Computed values

[r2SCAN on r2SCAN+rVV10 geometries] GaN(0001) slab with a mixed top termination of 75% Ga–NH₂ and 25% Ga–NH₃, surface Ga atom (bonded to 4 N; 1.9 Å below the surface's top heavy atom; one of 12 alike) (remark: the slab has an unscreened polarization field): Bader charge of Ga (ground state) = 1.62 e, Bader charge of Ga (with the core hole, counting its charge) = 1.95 e, range of the initial-state Ga 2p3/2 shifts over the like atoms (highest less lowest) = 0.39 eV